First-principles data

oxygen vacancy with incorporated fluorine near the interface between amorphous HfO2 and the amorphous InGaZn4O7 beneath it, distance from interface 1 into the amorphous InGaZn4O7: 1.8 Å | HSE06 hybrid DFT (remark: one site in one model; shallow levels aren't counted) | stable charge across the gap of amorphous InGaZn4O7: 1 e